* MgFeF₄ (C2/c, monoclinic), O incorporated on the F sublattice (next to 1 Fe and 2 Mg), 1 in 16: AM05 (remark: doubtful: it includes the strain energy of another functional's geometry) substitution energy 0.86 eV
* MgTiPdIn (P4mm, tetragonal), Ge incorporated on the In sublattice, 1 in 8: r2SCAN substitution energy 0.03 eV
* Ir (I4/mmm, tetragonal), substitutional As impurity, 1 in 36: rev-vdW-DF2 (remark: doubtful: it includes the strain energy of another functional's geometry) substitution energy 1.34 eV
* Ti₂ZnN MAX phase, Hf incorporated on the Ti sublattice, 1 in 16: BEEF-vdW (remark: doubtful: it includes the strain energy of another functional's geometry) substitution energy 0.24 eV
* ordered Sc₀.₂₅Ga₀.₂₅Al₀.₅N (Cmmm, orthorhombic), Ge incorporated on the Ga sublattice, 1 in 4: PBEsol substitution energy 1.93 eV
* rock salt SrO, Ag incorporated on the Sr sublattice, 1 in 16: PBEsol substitution energy 5.99 eV
* V₃Mn₄Si (R-3m, rhombohedral), Pb incorporated on the Si sublattice, 1 in 4: r2SCAN (remark: doubtful) substitution energy 3.75 eV
* KNa2Cu3P2 (R-3m), Pd substituting for Cu, 1 in 12: MACE-MPA-0 (machine-learned potential) substitution energy -0.48 eV
* Ta₂Si (I4/mcm, tetragonal), Nb incorporated on the Si sublattice, 1 in 8: r²SCAN+SOC substitution energy 4.19 eV
* D019 WCo3 (P63/mmc), Zn substituting for Co, 1 in 18: PET-OMat-S (machine-learned potential) substitution energy 0.90 eV
* ordered TiIn₀.₅Ga₀.₅ (P4/mmm, tetragonal), W incorporated on the Ti sublattice, 1 in 16: optB88-vdW (remark: doubtful: it includes the strain energy of another functional's geometry) substitution energy 1.51 eV
* Zn2SiO5 (Imm2), B substituting for Si, 1 in 4: r²SCAN+D4 substitution energy 3.46 eV